First-principles data

[r²SCAN+rVV10] amorphous Si2N2O surface terminated with 1.7 NH2, 3.4 OH and 3.4 NH groups per nm², reaction N-H* + AsH3 → N-AsH2* + H2, 1.18 nm² surface unit cell (remark: its edge-sharing tetrahedra may be unusually reactive; one patch of a glass that a learned potential made; the slab has a lower form): bond distance of the new As-N bond in the final state = 1.86 Å